Computed values

We ran r2SCAN meta-GGA on Au4InSn2Bi [I4/mmm] and found that its real part ε_1 of the complex permittivity for 633 nm light is -30 and its imaginary dielectric function ε_2(633 nm) is 18.